We ran r2SCAN+rVV10 on NiZrSnS3 (Cmcm) and found that its elastic constant (C11) is 143 GPa, its elastic constant (C12) is 24.1 GPa, its elastic constant (C13) is 11.3 GPa, its elastic constant (C22) is 37.5 GPa, its elastic constant (C23) is 10.9 GPa and its elastic constant (C33) is 169 GPa.
We ran r²SCAN on Li3SrMnN3 (R-3) and found that its elastic constant (C15) is -2.1 GPa.
We ran r²SCAN on ScNiC (P42/mmc) and found that its elastic constant (C11) is 412 GPa, its elastic constant (C12) is 87.9 GPa, its elastic constant (C13) is 71.7 GPa, its elastic constant (C33) is 228 GPa, its elastic constant (C44) is 56.0 GPa and its elastic constant (C66) is 45.0 GPa.
When BaCa2LaTe4 (P2/m) is calculated with r2SCAN+rVV10, the elastic constant (C44) is 36.0 GPa, the elastic constant (C55) is 35.5 GPa, the elastic constant (C66) is 26.2 GPa, the elastic constant (C15) is -14.0 GPa, the elastic constant (C25) is 14.7 GPa and the elastic constant (C35) is 0.3 GPa.
When Ca8Zn2Al (Immm) is calculated with r²SCAN, the elastic constant (C55) is 20.2 GPa and the elastic constant (C66) is 21.7 GPa.
When CrTiO4 (P2/c) is calculated with r2SCAN+U, the elastic constant (C11) is 331 GPa, the elastic constant (C12) is 189 GPa, the elastic constant (C13) is 184 GPa, the elastic constant (C22) is 375 GPa, the elastic constant (C23) is 151 GPa and the elastic constant (C33) is 413 GPa.
We ran r2SCAN+U on Ba2CoF6 (Cmce) and found that its elastic constant (C44) is 30.3 GPa, its elastic constant (C55) is 16.7 GPa and its elastic constant (C66) is 8.9 GPa.
We ran r²SCAN on Cu2Mg3(AsO4)3 (C2/c) and found that its elastic constant (C11) is 242 GPa, its elastic constant (C12) is 82.4 GPa, its elastic constant (C13) is 72.3 GPa, its elastic constant (C22) is 203 GPa, its elastic constant (C23) is 68.3 GPa and its elastic constant (C33) is 185 GPa.
We ran r²SCAN on Sc4Ru2PdIn (R-3m) and found that its elastic constant (C11) is 182 GPa, its elastic constant (C12) is 102 GPa, its elastic constant (C13) is 91.8 GPa, its elastic constant (C33) is 190 GPa, its elastic constant (C44) is 44.2 GPa and its elastic constant (C14) is -7.0 GPa.
When BaNiB2O5 (P1) is calculated with r2SCAN+U, the elastic constant (C24) is -13.2 GPa, the elastic constant (C25) is -1.6 GPa, the elastic constant (C26) is -1.8 GPa, the elastic constant (C34) is 2.1 GPa, the elastic constant (C35) is -19.0 GPa and the elastic constant (C36) is -3.2 GPa.
When Nb4GeC2Sb (P-6m2) is calculated with r²SCAN, the elastic constant (C11) is 265 GPa, the elastic constant (C12) is 133 GPa, the elastic constant (C13) is 163 GPa, the elastic constant (C33) is 274 GPa and the elastic constant (C44) is 136 GPa.
We ran r2SCAN+rVV10 on CuPt-ordered In2SbAs and found that its elastic constant (C11) is 88.8 GPa, its elastic constant (C12) is 34.5 GPa, its elastic constant (C13) is 30.1 GPa, its elastic constant (C33) is 96.5 GPa, its elastic constant (C44) is 21.5 GPa and its elastic constant (C14) is -8.0 GPa.
When ScMoNi6 (Pmm2) is calculated with r²SCAN, the elastic constant (C44) is 77.5 GPa, the elastic constant (C55) is 72.4 GPa and the elastic constant (C66) is 59.7 GPa.
When WIrP (Pnma) is calculated with r²SCAN, the elastic constant (C11) is 379 GPa, the elastic constant (C12) is 189 GPa, the elastic constant (C13) is 240 GPa, the elastic constant (C22) is 448 GPa, the elastic constant (C23) is 164 GPa and the elastic constant (C33) is 484 GPa.
When YMnAlS4 (Imma) is calculated with r²SCAN, the elastic constant (C11) is 130 GPa, the elastic constant (C12) is 47.6 GPa, the elastic constant (C13) is 61.9 GPa, the elastic constant (C22) is 135 GPa, the elastic constant (C23) is 59.2 GPa and the elastic constant (C33) is 114 GPa.
When La2Au4Ga3Si (P-4m2) is calculated with r²SCAN, the elastic constant (C11) is 156 GPa, the elastic constant (C12) is 60.6 GPa, the elastic constant (C13) is 90.3 GPa, the elastic constant (C33) is 144 GPa, the elastic constant (C44) is 44.2 GPa and the elastic constant (C66) is 30.2 GPa.
We ran r2SCAN+rVV10 on Lu2Te5O13 (P-1) and found that its elastic constant (C24) is 3.3 GPa, its elastic constant (C25) is -1.5 GPa, its elastic constant (C26) is -11.7 GPa, its elastic constant (C34) is -6.5 GPa, its elastic constant (C35) is 7.3 GPa and its elastic constant (C36) is 4.8 GPa.
When Mg8In2Sn (C2/m) is calculated with r²SCAN, the elastic constant (C46) is -0.1 GPa.
When Sc6Mg23 (Fm-3m) is calculated with r²SCAN, the elastic constant (C11) is 62.4 GPa, the elastic constant (C12) is 34.4 GPa and the elastic constant (C44) is 32.8 GPa.
When Sr2ZnRhO6 (R-3) is calculated with r²SCAN, the elastic constant (C11) is 184 GPa, the elastic constant (C12) is 146 GPa, the elastic constant (C13) is 109 GPa, the elastic constant (C33) is 210 GPa, the elastic constant (C44) is 41.2 GPa and the elastic constant (C14) is 25.1 GPa.
When Bi3Al5O12 (Ia-3d) is calculated with r²SCAN, the elastic constant (C11) is 301 GPa, the elastic constant (C12) is 110 GPa and the elastic constant (C44) is 82.5 GPa.
When Rh2Ge3 (C2/m) is calculated with r²SCAN, the elastic constant (C44) is 68.8 GPa, the elastic constant (C55) is 77.6 GPa, the elastic constant (C66) is 102 GPa, the elastic constant (C15) is 33.7 GPa, the elastic constant (C25) is 3.5 GPa and the elastic constant (C35) is 10.4 GPa.
We ran r²SCAN on CoNiCuGe2 (Pmma) and found that its elastic constant (C11) is 299 GPa, its elastic constant (C12) is 95.5 GPa, its elastic constant (C13) is 95.5 GPa, its elastic constant (C22) is 260 GPa, its elastic constant (C23) is 90.6 GPa and its elastic constant (C33) is 280 GPa.
We ran r²SCAN on La3Ni2Si2 (Immm) and found that its elastic constant (C11) is 115 GPa, its elastic constant (C12) is 40.7 GPa, its elastic constant (C13) is 49.3 GPa, its elastic constant (C22) is 119 GPa, its elastic constant (C23) is 55.9 GPa and its elastic constant (C33) is 96.9 GPa.
When CaYCuTe2S (Cmcm) is calculated with r²SCAN, the elastic constant (C11) is 101 GPa, the elastic constant (C12) is 30.1 GPa, the elastic constant (C13) is 26.2 GPa, the elastic constant (C22) is 89.2 GPa, the elastic constant (C23) is 33.8 GPa and the elastic constant (C33) is 102 GPa.
We ran r2SCAN+rVV10 on Y6NiI10 (P-1) and found that its elastic constant (C11) is 47.7 GPa, its elastic constant (C12) is 9.9 GPa, its elastic constant (C13) is 10.0 GPa, its elastic constant (C22) is 50.2 GPa, its elastic constant (C23) is 10.7 GPa and its elastic constant (C33) is 44.4 GPa.
We ran r²SCAN on Ca5As4P4 (C2/m) and found that its elastic constant (C46) is 10.4 GPa.
We ran r²SCAN on Ba3Ag2Au4 (C2/m) and found that its elastic constant (C46) is 2.4 GPa.
We ran r2SCAN+rVV10 on Cs2Ag2Ni(SCN)6·2H2O (P21/c) and found that its elastic constant (C46) is -0.5 GPa.
We ran r²SCAN on Cu2MgSe2 (Pnnm) and found that its elastic constant (C44) is 26.8 GPa, its elastic constant (C55) is 22.1 GPa and its elastic constant (C66) is 35.2 GPa.
We ran r²SCAN on CoNiSn6 (C2/m) and found that its elastic constant (C11) is 147 GPa, its elastic constant (C12) is 43.9 GPa, its elastic constant (C13) is 48.8 GPa, its elastic constant (C22) is 129 GPa, its elastic constant (C23) is 62.2 GPa and its elastic constant (C33) is 127 GPa.
We ran r²SCAN on K2ZnSi (Cmcm) and found that its elastic constant (C11) is 40.6 GPa, its elastic constant (C12) is 7.2 GPa, its elastic constant (C13) is 6.5 GPa, its elastic constant (C22) is 35.9 GPa, its elastic constant (C23) is 19.5 GPa and its elastic constant (C33) is 30.4 GPa.